Rb2SiH6 (Fm-3m), start: HSE06 | derived from G₀W₀@HSE06 | band gap increase from HSE06 to G0W0: 1.90 eV
KIrTlH7 (Cm), start: HSE06 | derived from G₀W₀@HSE06 | band gap increase from HSE06 to G0W0: 1.23 eV